bare Co(0001) surface, surface Co atom (bonded to 9 Co, and to O of the adsorbate; 0.1 Å above the adsorbate-free surface's top heavy atom; one of 9 alike) beside reacted O3 (split into 3 × O (on Co)), at a coverage of 1.19/nm² by r²SCAN ΔSCF on r²SCAN+rVV10 geometries (remark: other products may be lower; about the mean of a spin-split line) => core-level Co 2p3/2 binding-energy shift (relative to the substrate's own line) 0.07 eV, initial-state part of the Co 2p3/2 shift (relative to the substrate's own line) 0.05 eV, final-state (screening) part of the Co 2p3/2 shift (relative to the substrate's own line) 0.02 eV